Computed values

1. a-SiO2 with surface Si–CH3 groups (4.1 nm⁻²), one impact of a neutral 5 eV H atom, incident along the normal, aimed at a point 0.1 Å from the highest Si atom, on a line that passes 1.28 Å from H 1.7 Å above the top and 1.40 Å from C 0.8 Å above the top, slab at 0 K: r2SCAN molecular dynamics (remark: one trajectory, not a mean; a learned potential made the glass) end-of-run kinetic energy of the non-escaping atoms at t = 83 fs 0.22 eV, change in potential energy ΔU at the end of the trajectory, t = 83 fs 0.27 eV, accumulated damping loss E_damp to the surrounding solid at the last time step (t = 83 fs) 0.01 eV
2. amorphous oxide of Ga and Zn in the atomic ratio 1:1, O atom (bonded to 1 Ga and 2 Zn; to 1 Ga and 3 Zn without the defect; 1.69 Å from the defect) at interstitial H (charge +1; as a hydroxyl; nearest metals Zn at 2.2 Å, Ga at 2.3 Å, Zn at 2.4 Å, Zn at 2.6 Å and Ga at 2.6 Å): HSE06 on r2SCAN geometries (remark: such values missed their lab check; a learned potential made the glass) ¹⁷O C_Q -3.49 MHz